TiC in Fm-3m, Ir diffusing by the vacancy mechanism, on C's site, paired with a vacancy of C by optB86b-vdW on r2SCAN geometries (remark: not checked against measurements) -> solute–vacancy binding energy (positive = attractive) 0.56 eV
IrO2 in P42/mnm, Ge diffusing by the vacancy mechanism, on Ir's site, paired with a vacancy of Ir by RPBE on r2SCAN geometries (remark: not checked against measurements) -> solute–vacancy binding energy (positive = attractive) 0.00 eV
NbC in Fm-3m, Pt migration by the vacancy mechanism, on C's site, paired with a vacancy of C by RPBE on r2SCAN geometries (remark: not checked against measurements; the ideal crystal is unstable in this method) -> solute–vacancy binding energy (positive = attractive) 0.02 eV
RhAl in Pm-3m, vanadium diffusing by the vacancy mechanism, on Al's site, paired with a vacancy of Al by optB86b-vdW on r2SCAN geometries (remark: not checked against measurements) -> solute–vacancy binding energy (positive = attractive) 0.03 eV
RuSi in Pm-3m, Zn diffusing by the vacancy mechanism, on Si's site, paired with a vacancy of Si by optB86b-vdW on r2SCAN geometries (remark: not checked against measurements; may not be converged with the cell's size) -> solute–vacancy binding energy (positive = attractive) -0.19 eV
NbSi2 in P6222, vanadium diffusing by the vacancy mechanism, on Nb's site, paired with a vacancy of Nb by DFT-r2SCAN (remark: not checked against measurements) -> solute–vacancy binding energy (positive = attractive) 0.10 eV
RuAl in Pm-3m, Nb migration by the vacancy mechanism, on Al's site, paired with a vacancy of Al by RPBE on r2SCAN geometries (remark: not checked against measurements; the vacancy wasn't relaxed in its final electronic state; in the lowest pair an atom of Ru has filled the Al vacancy and left its own site empty) -> solute–vacancy binding energy (positive = attractive) -0.04 eV
TiSi2 in Cmcm, Pt diffusing by the vacancy mechanism, on Ti's site, paired with a vacancy of Ti, axes a < c < b by PBEsol on r2SCAN geometries (remark: not checked against measurements) -> solute–vacancy binding energy (positive = attractive) 0.37 eV
HfC in Fm-3m, Sc diffusing by the vacancy mechanism, on Hf's site, paired with a vacancy of Hf by DFT-r2SCAN (remark: not checked against measurements) -> solute–vacancy binding energy (positive = attractive) 0.57 eV
RuTi in Pm-3m, In diffusing by the vacancy mechanism, on Ru's site, paired with a vacancy of Ru by RPBE on r2SCAN geometries (remark: not checked against measurements; a structure wasn't relaxed in its final electronic state) -> solute–vacancy binding energy (positive = attractive) 0.08 eV
NbB2 in P6/mmm, K diffusing by the vacancy mechanism, on Nb's site, paired with a vacancy of Nb by PBEsol on r2SCAN geometries (remark: not checked against measurements) -> solute–vacancy binding energy (positive = attractive) 0.01 eV
ZrC in Fm-3m, Ge diffusing by the vacancy mechanism, on Zr's site, paired with a vacancy of Zr by optB86b-vdW on r2SCAN geometries (remark: not checked against measurements) -> solute–vacancy binding energy (positive = attractive) 2.88 eV
ScAl in Pm-3m, W migration by the vacancy mechanism, on Al's site, paired with a vacancy of Al by PBEsol on r2SCAN geometries (remark: not checked against measurements) -> solute–vacancy binding energy (positive = attractive) -0.15 eV
MoC in P-6m2, Mn diffusing by the vacancy mechanism, on Mo's site, paired with a vacancy of Mo by PBEsol on r2SCAN geometries (remark: not checked against measurements) -> solute–vacancy binding energy (positive = attractive) 0.11 eV
Mo3Al in Pm-3n, Bi diffusing by the vacancy mechanism, on Mo's site, paired with a vacancy of Mo by RPBE on r2SCAN geometries (remark: not checked against measurements) -> solute–vacancy binding energy (positive = attractive) 2.22 eV
NbN in P-6m2, K diffusing by the vacancy mechanism, on Nb's site, paired with a vacancy of Nb by RPBE on r2SCAN geometries (remark: not checked against measurements; a structure wasn't relaxed in its final electronic state) -> solute–vacancy binding energy (positive = attractive) 0.82 eV
VN in P-6m2, Pt diffusing by the vacancy mechanism, on N's site, paired with a vacancy of N by DFT-r2SCAN (remark: not checked against measurements; may not be converged with the cell's size) -> solute–vacancy binding energy (positive = attractive) 1.30 eV
Ni2Al3 in P-3m1, Zr diffusing by the vacancy mechanism, on Ni's site, paired with a vacancy of Ni by RPBE on r2SCAN geometries (remark: not checked against measurements; a lower resting form in this method isn't counted; the host rearranges differently round the pair and the lone vacancy; in the lowest pair an atom of Al has filled the Ni vacancy and left its own site empty) -> solute–vacancy binding energy (positive = attractive) 0.36 eV
Ti2AlC in P63/mmc, Rh diffusing by the vacancy mechanism, on Al's site, paired with a vacancy of Al by optB86b-vdW on r2SCAN geometries (remark: not checked against measurements) -> solute–vacancy binding energy (positive = attractive) 0.23 eV
ZrB2 in P6/mmm, Hf diffusing by the vacancy mechanism, on Zr's site, paired with a vacancy of Zr by PBEsol on r2SCAN geometries (remark: not checked against measurements; may not be converged with the cell's size) -> solute–vacancy binding energy (positive = attractive) 0.03 eV
ZrSi2 in Cmcm, Sn diffusing by the vacancy mechanism, on Si's site, paired with a vacancy of Si, axes c < a < b by PBEsol on r2SCAN geometries (remark: not checked against measurements) -> solute–vacancy binding energy (positive = attractive) 0.03 eV
Ti2N in P42/mnm, Y diffusing by the vacancy mechanism, on Ti's site, paired with a vacancy of Ti by DFT-r2SCAN (remark: not checked against measurements) -> solute–vacancy binding energy (positive = attractive) 0.37 eV